Simulation summary

Formula, System, Theory, Remark, Result
lanthanum interstitial in amorphous W₃₆Si₁₄N₅₀, "initial guess: largest voids, structure relaxed, mean across sites", PBEsol on r2SCAN geometries, not checked against measurements; a learned potential made the glass; the glass settled further at some sites, incorporation energy with respect to bulk La -2.88 eV
amorphous Ga-Zn-O with Ga:Zn = 1:5, "O atom (bonded to 4 Zn at 1.94 to 2.01 Å), defect-free, melt-quenched sample 5", DFT (r2SCAN), such values missed their lab check; a learned potential made the glass, ¹⁷O C_Q 3.30 MHz; asymmetry parameter η of the electric field gradient tensor 0.53
outward diffusive transport of nitrogen at the stepped (211)-oriented Ir surface, "7 N adatoms per cell (9.6 nm⁻²), the most weakly bound one resurfacing from its preferred site at most 2.15 Å deep to its preferred surface site while the rest remain adsorbed", RPBE + harmonic transition-state theory on rescaled rev-vdW-DF2 geometries and vibrations, not checked against measurements, decimal logarithm of the rate constant k in reciprocal seconds at 200 °C 8.0; decimal logarithm of the rate constant k in reciprocal seconds at 300 °C 8.9; decimal logarithm of the rate constant k in reciprocal seconds at 400 °C 9.6
β-gallia, "Mg–N defect pair (MgGa–NO), charge +3, spin 1/2, on the O site with 3 Ga at a mean 1.91 Å and the Ga site with 6 O at a mean 2.00 Å, about C1 symmetry, nucleus: Mg with 5 O at 1.93 to 2.17 Å, part of the defect, 2.62 Å from the atom with the most spin", PBEsol on HSE06 geometries, -, spin density integrated over the atom's Voronoi cell 0.008 electrons
SiH₂Cl on the Si-terminated CoSi₂(111) surface with a precoverage of 3.4 EtCp per nm², cell cross-section 1.49 nm^2, rev-vdW-DF2, the layer has a lower arrangement that the search missed, closest Si(ads)–Co(surf) contact 2.30 Å; minimum Si-Si bond length between adsorbate and surface 2.57 Å; longest Si-H bond length in the adsorbate 1.51 Å; d(Si–Cl) in the adsorbate 2.18 Å
otherwise hydrogen-terminated Si(110) surface, "band of the symmetric Si-Cl stretch of Cl bonded to Si (one mode per cell) at the reacting site after the step SiHCl3(g) → SiHCl2* + Cl* (at two bonded surface atoms (bare Ge and bare Ge)), supercell cross-section 1.3 nm²", r2SCAN+rVV10, the product may have lower forms, mean bond length ⟨r⟩ of the stretching bonds 2.050 Å; axial component of the bond's Cartesian interatomic force constant 14.7 eV/Å²
Si vacancy near the SiO₂/Si(111) interface, "1.5 Å into Si from interface 2, 4-fold Si-coordinated site", DFT (r2SCAN), one site in one model; one charge is only metastable; the defect moves or rebonds away from this site; includes a wider rearrangement of the stack; the same calculation in HSE06 missed its lab check, (+1/0) charge transition level above the Si VBM -0.30 eV
(101) surface of α-cristobalite SiO₂ with 4.9 Q³ silanols/nm², "band of the symmetric Si-C stretch of CH3 bonded to Si (mixed with the symmetric Si-O stretch of O bonded to two Si; one mode per cell) at the reacting site before the step O-SiMe3* + AlMe3 → O-AlMe2* + SiMe4 (earlier: SiMe3(NMe2) binds at O-H and loses NMe2 as HNMe2), supercell cross-section 1.6 nm²", DFT (PBEsol), "such values missed their lab check in r2SCAN+rVV10; less sure, as it couples to atoms that were held", harmonic frequency 586 1/cm